the reaction Nb(CH3O)5* → Nb(CH3O)4* + CH3O* on Si-terminated NbSi2(10-12) by harmonic transition-state theory on r2SCAN+rVV10//rev-vdW-DF2 (remark: the same calculation in rev-vdW-DF2 missed its lab check on barriers; the saddle has no imaginary mode on a rigid slab) => 200 °C forward rate constant, log10(k/s⁻¹) 12.1, 300 °C forward rate constant, log10(k/s⁻¹) 12.3, 400 °C forward rate constant, log10(k/s⁻¹) 12.4, log10 k_b (s⁻¹ per site, unit coverages) at 300 °C 7.0, log10 γ at 300 °C, γ = reaction probability per gas-surface collision 0.0
free-standing ZrO2 slab (parent phase: tetragonal P42/nmc, orientation: (101), cation layers: 4), indexed with a = 3.6 Å, b = 3.6 Å, c = 5.2 Å, no adsorbates by r2SCAN+rVV10 (remark: not checked against measurements) => surface stress component parallel to the 7.19 Å lattice vector (positive = tensile) 5.39 N/m, τ_⊥ (surface stress normal to the 7.19 Å cell edge, tension positive) 4.49 N/m, absolute shear surface stress along the 7.19 Å lattice vector 0.08 N/m
α-quartz SiO2(0001) with 9.7 F per nm², etch step (*O)2SiF2 + COF2(g) → (*O)SiF3 + *OCOF (COF2 breaking the Si-O back bond), 1.44 nm² cell by transition-state theory on HSE06-D3(BJ)//r2SCAN+rVV10 with a ωB97M-V cluster correction (remark: r2SCAN+rVV10 missed its lab check on barriers) => log10 of the reaction rate per free site in s⁻¹ from the gas phase at 1 Torr and 25 °C -36.9, log10 of the reaction rate per free site in s⁻¹ from the gas phase at 1 Torr and 250 °C -21.0, log10 of the reaction rate per free site in s⁻¹ from the gas phase at 1 Torr and 600 °C -12.3, log10 of the forward rate constant (s⁻¹) at 25 °C, starting from the adsorbed reactant -29.3, log10 of the forward rate constant (s⁻¹) at 250 °C, starting from the adsorbed reactant -12.2
a-InGaZnO (In:Ga:Zn = 1:2:1), In atom (bonded to 6 O; 3.74 Å from the defect) at an O vacancy (charge +2; the missing O was bonded to 3 Ga; nearest metals Ga at 2.0 Å, Ga at 2.1 Å, Ga at 2.2 Å, Zn at 2.7 Å and Zn at 3.1 Å) by r2SCAN (remark: not checked against measurements; a learned potential made the glass; without the cell's charged background, about 0.2 eV higher per unit of positive charge; with the core hole its sign may differ) => initial-state In 1s core-level shift (CLS) from the mean In binding energy in the defect-free film 0.07 eV, In 1s BE shift (initial state only, same atom, defective minus pristine) -0.05 eV